Simulation summary

the second transition state in the aqueous cleavage of the Si-N bond of Si(OSiH3)3-NHSiH3 (a cluster model of silicon oxynitride) by F⁻ with NH4⁺, 3 further explicit waters, etchant at 1 mol/L, its parts already together, associative path; at this point: H transfer by ωB97M-V/SMD//B3LYP-D4 → Wiberg bond index of the Si–N bond to the leaving group 0.54, IAO atomic charge at the Si centre 1.85 e, IAO-derived partial atomic charge on the N being displaced -1.06 e
amorphous In-Ga-Zn oxide (In:Ga:Zn = 1:1:4), nearest metal to an H on metal at an O vacancy holding two H (charge 0) by HSE06 ΔSCF on r2SCAN geometries (remark: not checked against measurements; a learned potential made the glass; some sites include a lasting rearrangement of the glass) → Ga 2p core-level shift (CLS) averaged over 4 Ga sites and referenced to the mean Ga binding energy in the defect-free film 0.20 eV, Ga 2p BE shift vs. the defect-free film's Ga mean (lowest of 4 Ga sites) -0.14 eV, Ga 2p binding energy minus its mean over Ga atoms in the defect-free film, highest of 4 sites where the atom in question is Ga 0.50 eV, Ga 2p binding energy shift scatter (1σ, 4 sites where the selected atom is Ga) 0.28 eV, Zn 2p core-level shift (CLS) averaged over 7 Zn sites and referenced to the mean Zn binding energy in the defect-free film 0.22 eV, Zn 2p BE shift vs. the defect-free film's Zn mean (lowest of 7 Zn sites) -0.21 eV
bilayer of GaSe-type GaInSe2 (Se-In-Ga-Se from the bottom) on GaSe-type GaInSe2 (Se-Ga-In-Se from the bottom) sliding from AbbA BaaB to AbbA CbbC stacking, sites lettered from the bottom, anions in capitals by r2SCAN+rVV10 (remark: not checked against measurements) → in-plane lattice parameter a constrained to the monolayer value 3.873 Å, magnitude of the electrostatic potential step across a lone GaSe-type GaInSe2 layer on this lattice 0.255 V, interlayer binding energy (in AbbA BaaB stacking) 15.00 meV/Å²
adsorbate-free rutile-type TiO<sub>2</sub>(110), ordered monolayer of the carboxylic acid C12H24O3 (R-COOH → RCOO* + H*, R = 11-hydroxyundecyl, H* on a surface anion) by BEEF-vdW on rev-vdW-DF2 geometries (remark: not checked against measurements; sensitive to the slab's thickness; a small difference, which magnifies errors; at one density or more, not every molecule is bonded to the surface; at one density or more, protons moved, so the layer isn't quite the equation's product) → reaction energy ΔE<sub>r</sub> per molecule inserted into the monolayer (from 3.49 to 5.23 molecules/nm², negative if downhill) -1.2 eV
phosphorus interstitial in amorphous Ir<sub>45</sub>Ta<sub>55</sub>, relaxed from the largest voids, mean over sites by RPBE on r2SCAN geometries (remark: the same calculation in r2SCAN missed its lab check; a learned potential made the glass; single hops understate the barrier to diffusion) → energy barrier of the most facile single hop 0.92 eV
t-phase ZrO<sub>2</sub> (space group P42/nmc) with 6.25 cation% Mg and 6.25 cation% W, stress-free, one quasi-random Zr28Mg2W2O64 cell by r2SCAN+rVV10 (remark: the tetragonal cell is distorted, and is tetragonal only on average) → mean Born effective charge on Mg atoms 2.33 e, mean Born effective charge on Zr atoms 5.42 e, mean Born effective charge on W atoms 6.83 e, mean Born effective charge on O atoms -2.66 e
amorphous oxide of Ga and Zn in the atomic ratio 5:1, O atom (neighbours Ga at 1.88 Å (which has 5 O), Ga at 1.91 Å (3 O), Ga at 1.99 Å (6 O); 3.51 Å from the defect) at an O vacancy holding one H (charge 0; as H on metal; the missing O was bonded to 3 Ga; nearest metals Ga at 2.0 Å, Ga at 2.0 Å, Ga at 2.1 Å, Ga at 3.2 Å and Ga at 3.4 Å) by r2SCAN (remark: not checked against measurements; a learned potential made the glass; it may ionize in a larger cell; this form is never the stable one in HSE06) → oxygen-17 isotropic hyperfine coupling (HFC) -108 MHz, principal ¹⁷O hyperfine coupling constant of smallest magnitude -99.0 MHz, ¹⁷O hyperfine tensor eigenvalue of second-largest magnitude -100 MHz, principal ¹⁷O HFCC (largest in magnitude) -125 MHz
bare, unpassivated (111) Cu<sub>2</sub>O, reacted SiH2I2 (split into H2ISi (on Cu and O) and I (on Cu)), coverage 0.81 per nm² by r2SCAN on r2SCAN+rVV10 geometries (remark: another termination may be more stable; the surface is metastable, as it has a lower form; includes a rearrangement of the slab; other products may be lower) → vacuum level with the adsorbate relative to that of the adsorbate-free surface -0.29 eV
protolytic elimination of HI from Ti(NH<sub>2</sub>)<sub>3</sub>I + NH<sub>3</sub> to form Ti(NH<sub>2</sub>)<sub>4</sub> in the gas phase by collision-limit rate theory on ωB97M-V//ωB97X-D3(BJ) (remark: this method missed its lab check on rates; no saddle was found, and the real rate may be far lower) → log10 per-collision reaction probability (upper bound, 100 °C, high-pressure limit) -12.3, log10 per-collision reaction probability (upper bound, 200 °C, high-pressure limit) -9.7, log10 per-collision reaction probability (upper bound, 300 °C, high-pressure limit) -7.9, log10 per-collision reaction probability (upper bound, 400 °C, high-pressure limit) -6.7
Ti diffusion along the coincidence interface of Ir(111) with Ti-terminated TiN(111), matched at 16:13 surface cells, rotated by 13.9°, TiN strained by 0.8% and 0.8% by RPBE (remark: the same calculation in r2SCAN missed its lab check; an idealized interface) → relative energy of substitutional Ti, referenced to the most stable Ti state there 0.00 eV
cubic GaP, defect pair of a silicon-on-gallium substitution and a phosphorus monovacancy, charge -1, spin 1/2, about C1 symmetry, nucleus: P with 4 Ga at 2.35 to 2.41 Å, 2.41 Å from the atom with the most spin by DD-PBE0 on HSE06 geometries (remark: a lower, rearranged state exists) → atomic spin population (Voronoi partitioning) 0.070 electrons
HF + GeF<sub>2</sub>(OH)(OSiH<sub>3</sub>) → SiH<sub>3</sub>(OH) + GeF<sub>3</sub>(OH) (in water), undissociated molecules at 1 mol/L in pure water, no explicit solvent by DLPNO-CCSD(T)/CBS//B3LYP-D4 plus ωB97M-V/SMD solvation (remark: checked against only a few measurements; the continuum hydrates HF too weakly) → Gibbs free energy change for the reaction at 25 °C -6.9 kJ/mol
hexagonal Ti<sub>3</sub>SiC<sub>2</sub> [P6<sub>3</sub>/mmc], chromium-on-titanium substitution, the lowest of the inequivalent sites by PBEsol on r2SCAN geometries (remark: not checked against measurements) → defect formation energy of dissolved Cr, chemical potentials fixed by bulk Cr and bulk Ti 1.58 eV
reaction Rh(acac)(cod)* → Rh(cod)* + acac* on Rh(211) precovered with 5.6 CH3 per nm², 1.78 nm² cell, acac: acetylacetonate, cod: 1,5-cyclooctadiene by RPBE//rev-vdW-DF2 (remark: the barrier may be too high, as the path starts above the reactants' lowest state; DFT didn't follow the whole path; the reactant is unbound in this method, so this means little; the top lies below the separated reactants or products) → activation barrier relative to the adsorbed reactant -0.47 eV
diamond-cubic Ge, defect pair of substitutional gallium and substitutional sulfur, net spin 1 μB at charge 0 and 0 μB at charge -1 by HSE06 (remark: it has rearranged away from the named sites; one vibration describes it poorly; such values missed their lab check) → mean number of phonons emitted (Huang–Rhys factor) on relaxing in charge state 0 from the charge -1 geometry 55, ħΩ (charge 0, 0/-1 configuration coordinate) 11 meV, mean number of phonons emitted (Huang–Rhys factor) on relaxing in charge state -1 from the charge 0 geometry 17, ħΩ (charge -1, 0/-1 configuration coordinate) 13 meV
H/Si(100)-(2×1) (1 ML, one H per dimer atom), C atom (in C6H14O3V; bonded to H, O and 2 C; one of 2 alike) of the adsorbed product of the step Si-H* + VO(OiPr)3 → Si-VO(OiPr)2* + iPrOH, coverage 0.85 per nm² by r2SCAN ΔSCF on r2SCAN+rVV10 geometries (remark: not checked against measurements; the product may have lower forms) → core-level C 1s binding-energy shift (relative to C bonded to H, O and 2 C in gaseous VO(OiPr)3) -0.72 eV, initial-state part of the C 1s shift (relative to C bonded to H, O and 2 C in gaseous VO(OiPr)3) 0.57 eV, final-state (screening) part of the C 1s shift (relative to C bonded to H, O and 2 C in gaseous VO(OiPr)3) -1.29 eV
AP-stacked bilayer of GaSe-structured AlSe with the AbbA CbbC stacking sequence, sites lettered from the bottom, anions in capitals by HSE06 on r2SCAN+rVV10 geometries (remark: not checked against measurements) → calculated electronic band gap 2.37 eV
reaction HfCp2* + H* → Hf(Cp)* + CpH* on Hf/N-terminated HfN(100) by rev-vdW-DF2 (remark: this method missed its lab check; only an estimate, as no saddle converged) → activation barrier with respect to the separately adsorbed reactants 2.85 eV
4H-SiC, defect pair of a boron-on-carbon substitution and a gallium-on-silicon substitution, 4H polytype, charge -1, spin 1/2, on the hexagonal site of Si and the quasi-cubic site of C, about Cs symmetry, nucleus: C with 4 Si at 1.87 to 1.90 Å, 2.99 Å from the atom with the most spin, mean of 2 alike by r2SCAN on HSE06 geometries → atomic spin population (Voronoi partitioning) 0.053 electrons
Al(CH<sub>3</sub>)F<sub>2</sub>···HF precursor complex on the gas-phase protolysis pathway to AlF<sub>3</sub> + CH<sub>4</sub>, singlet by ωB97X-D3(BJ) → entropy minus the summed entropies of the isolated reactants, all at 1 bar and 298 K -118.7 J/(mol K), Hirshfeld charge of the first reactant fragment -0.19 e
Al-site Ag at the symmetric tilt grain boundary with (112) boundary plane and [1-10] tilt axis in θ-CuAl<sub>2</sub>, one solute atom per 0.83 nm² by r2SCAN (remark: not checked against measurements; the fracture surfaces are metastable) → ΔW<sub>sep</sub> per solute atom (Rice-Wang), as-cleaved solute site, negative for embrittlement 0.28 eV, change in work of separation per area, solute retained at the site exposed by cleavage 0.05 J/m², segregation energy at the free surface without solute redistribution after cleavage, zero at a substitutional site in bulk CuAl<sub>2</sub> (negative = segregates) -0.28 eV
amorphous oxide of In and Zn in the atomic ratio 1:1, O atom (bonded to 2 In and 1 Zn at 1.94 to 2.13 Å), defect-free, quenched sample 7 by r2SCAN (remark: such values missed their lab check; a learned potential made the glass; the sign means little, as η is near 1) → ¹⁷O QCC (C_Q) 3.09 MHz, quadrupole asymmetry parameter η 0.94
O_i in the interfacial region of HfO<sub>2</sub> on Si(001), 0.6 Å into the Si from interface 2, the lower (001) face of Si against HfO2, bonded to 2 Si at charge 0, bonded to 1 Hf + 1 Si at charge -2 by r2SCAN (remark: one site in one model; includes a wider rearrangement of the stack; its rebonding leaves an atom further out short of a bond; the defect moves or rebonds away from this site; its depth differs with its charge; the same calculation in HSE06 missed its lab check) → spacing of the (q/q−1) and (q+1/q) charge transition levels, U_eff = ε(q/q−1) − ε(q+1/q), at q = -1 -0.48 eV
amorphous phase of In-Ga-Zn-O with 3:1:1 cation stoichiometry, O atom (bonded to 3 In and 1 Zn; 2.58 Å from the defect) at an O vacancy holding one H (charge +1; as H on metal; the missing O was bonded to 4 In; nearest metals In at 2.1 Å, In at 2.2 Å, In at 2.6 Å, In at 2.6 Å and In at 3.7 Å) by r2SCAN (remark: not checked against measurements; a learned potential made the glass; without the cell's charged background, about 0.2 eV higher per unit of positive charge; with the core hole its sign may differ) → initial-state chemical shift of the O 1s binding energy from its mean in the defect-free film 0.30 eV, O 1s BE shift (initial state only, same atom, defective minus pristine) 0.37 eV
amorphous phase of In-Ga-Zn-O with 1:4:1 cation stoichiometry, O atom (bonded to 1 In and 2 Ga; to 2 In and 2 Ga without the defect; 3.57 Å from the defect) at an O vacancy holding one H (charge -1; as H on metal; the missing O was bonded to 1 In and 2 Ga; nearest metals In at 1.8 Å, Ga at 1.8 Å, Ga at 2.4 Å, Ga at 3.2 Å and Ga at 3.3 Å) by r2SCAN (remark: not checked against measurements; a learned potential made the glass; metals trap two of the electrons, and in HSE06 such forms are almost never as stable as charge +1; without the cell's charged background, about 0.2 eV higher per unit of positive charge; with the core hole its sign may differ) → initial-state chemical shift of the O 1s binding energy from its mean in the defect-free film 0.05 eV, O 1s BE shift (initial state only, same atom, defective minus pristine) -0.11 eV
InSb (F-43m) with Sn on 1.56% of the In sites (2.3×10²⁰ cm⁻³), periodic array of neutral dopants, at the undoped r2SCAN+rVV10 lattice, no spin-orbit coupling by LAK on r2SCAN geometries (remark: not checked against measurements; the sampled k-points may miss some valleys) → Fermi energy E<sub>F</sub> above the conduction-band minimum (CBM) 0.785 eV
bixbyite Y<sub>2</sub>O<sub>3</sub>, defect pair of a germanium-on-yttrium substitution and a silicon-on-yttrium substitution, charge -2, on the Y site with 6 O at 2.25 to 2.33 Å, atom: O with 1 Si at 1.65 Å and 2 Y at 2.41 Å, 1.7 Å from the defect by HSE06 ΔSCF on r2SCAN geometries (remark: such values missed their lab check) → O 1s XPS chemical shift relative to the defect-free host -0.04 eV
In3AlAs4 [P-43m], Ag on In's site, an ordered alloy by r2SCAN+rVV10 → d<sub>NN</sub>(Ag–As) at q = -1 2.55 Å, displacement of Ag from the lattice site in charge state -1 0.01 Å, d<sub>NN</sub>(Ag–As) at q = -2 2.55 Å, displacement of Ag from the lattice site in charge state -2 0.02 Å
SrF2(111), reaction Sr* + F* + iPrOH(g) → Sr(OiPr)* + HF(g) at a top Sr atom (originally bonded to 7 F), 1.29 nm² cell by r2SCAN+rVV10 (remark: not checked against measurements) → ΔE<sub>uptake</sub> of the ligand 0.71 eV
cubic ordered Ga<sub>0.25</sub>Al<sub>0.75</sub>P [P-43m], interstitial manganese atom, an ordered alloy by r2SCAN → Bader charge on Mn for defect charge state q = +2 0.94 e, Bader charge on Mn for defect charge state q = +1 0.73 e, Bader charge on Mn for defect charge state q = 0 0.56 e
Be_Nb in a-NbN, mean over sites by r2SCAN (remark: not checked against measurements; a learned potential made the glass; some hops end in hardly any well; sites were chosen for an easy hop of the host's atom) → ΔE‡ for the hop into a neighboring Nb vacancy 0.82 eV
intact Si–O bond near the amorphous HfO<sub>2</sub>/amorphous SiO<sub>2</sub> interface, 1.3 Å into the amorphous SiO2 from interface 1, total charge 0, reaction: among the atoms of Si-O + NH3, a step that breaks Hf-O, Hf-O, Si-O, Si-N and N-H and forms Si-N and O-H by RPBE (remark: one path at one site in one model; a more direct path may be much lower; may include a change elsewhere in the stack; not checked against measurements) → E<sub>TS</sub> relative to neutral site + NH<sub>3</sub>(g) 2.44 eV